We ran HSE06@PBE on tetragonal HgZn3S4 (space group P-4m2) (+2.4% biaxial strain in the (001) plane) and found that its theoretical energy gap is 2.3 eV.

When rhombohedral SiGe (space group R3m) (-0.5% biaxial strain in the (0001) plane) is calculated with r²SCAN, the atomic volume is 21 Å3/atom.

We ran RPBE on monoclinic Na3PS2Se2 (space group Cc) (P1 order) (remark: doubtful: it includes the strain energy of another functional's geometry) and found that its ΔE vs. Fmm2 order is 1.861 meV atom⁻¹.

When monoclinic ZrTiNb4Si12 (space group P2) is calculated with PET-MAD-S 1.6 (machine-learned potential) (remark: without LO-TO splitting), the maximum zone-center phonon frequency (no LO-TO splitting) is 382 cm^-1.